According to r2SCAN, Cu2MgSi4O12 (P-1) has an energy offset between the first and second valence bands of 0.01 eV.
At the r2SCAN level, NaI3O8 (P-4) shows an I–O nearest-neighbor distance of 1.79 Å and a Na–O nearest-neighbor distance of 2.33 Å.
According to r2SCAN, TiPd14Sn (P4/mmm) has a volume per atom of 15.2 Å³/atom.
At the r2SCAN shifted to the HSE06 gap level, Ti3Ni4As4 (I-42m) shows a n_⊥c (λ = 589 nm) of 5.51 and a RI at 589 nm (along c) of 5.67.
At the HSE06 with spin–orbit coupling level, SnGe3Te4 (R3m) shows an electron effective mass m* of 0.20 m₀.
At the r2SCAN level, Ni4Pt15Cu (P4/mmm) shows a zz component of the Cu electric-field-gradient tensor in its principal axis system of 0.30 ×10²¹ V/m², a η_Q(Cu) of 0.00, a Cu NQCC (absolute value) of 1.60 MHz and a highest pure quadrupole resonance frequency of copper of 0.800 MHz.
At the r2SCAN level, Pd14ZnAl (P4/mmm) shows an Al NQCC (absolute value) of 1.47 MHz and a highest pure quadrupole resonance frequency of aluminum of 0.441 MHz.
According to r2SCAN, Mg4Ni3Sn8 (P-4m2) has a L* value of 86, a CIELAB a* (+ red, − green) of 0.00, a colour coordinate b* of 3 and a chroma C* of 3.
According to r2SCAN, calcium magnesium tungstate (Ca2MgWO6) (I4/m) has an energy above hull (E_hull) of 33 meV/atom, a cohesive energy (E_coh) of 6.07 eV per atom, a density of 5.51 g/cc and a heat of formation with spin-orbit effects included of -2.975 eV per atom.
At the r2SCAN level, BaAg3Sn2 (C2/m) shows a real part of the dielectric constant at a wavelength of 633 nm of 0.41 and an absorptive part ε_2 of the complex permittivity for 633 nm light of 16.
According to r2SCAN+rVV10, C4H8CuO6 (P-1) has an elastic stiffness constant C11 of 34.4 GPa, an elastic stiffness constant C12 of 14.1 GPa, an elastic stiffness constant C13 of 15.3 GPa, an elastic stiffness constant C22 of 48.2 GPa, an elastic stiffness constant C23 of 12.8 GPa and an elastic stiffness constant C33 of 29.3 GPa.
According to r2SCAN, Ta2RuPd (P4/mmm) has a volume per atom of 16.0 Å³/atom.
According to r2SCAN, tricopper silicide (Cu3Si) (Pmm2) has an elastic stiffness constant C11 of 206 GPa, an elastic stiffness constant C12 of 113 GPa, an elastic stiffness constant C13 of 137 GPa, an elastic stiffness constant C22 of 296 GPa, an elastic stiffness constant C23 of 108 GPa and an elastic stiffness constant C33 of 222 GPa.
According to r2SCAN+rVV10, C7H7ClO4 (P-1) has a B_0 of 15 GPa.
At the r2SCAN level, NbTe3O9 (Cc) shows an electron effective mass m* of 1.80 m₀.
At the r2SCAN level, CuGa3P2Se2 (P-4m2) shows a linear pressure coefficient of E_g of 75.5 meV/GPa, a calculated bandgap volume deformation potential α_V of -5.92 eV, a calculated dE_g^dir/d ln V of -5.92 eV and a bulk modulus of elasticity of 78.5 GPa.